Computed values

We ran r²SCAN+rVV10 on the reaction Hf(NMe2)4 → C8H23HfN4* + H* (by C-H scission; Hf(NMe2)4 = tetrakis(dimethylamido)hafnium) at a full inhibitor layer of aniline (bound by aniline → C6H6N* + ½ H2; 2.6 per nm²) on clean Mo(110) surface (in-plane cell area 1.54 nm²) and found that its reacting C-H distance at the transition state is 2.07 Å, its reacting H-Mo distance at the transition state is 1.89 Å and its reacting C-Mo distance at the transition state is 3.93 Å.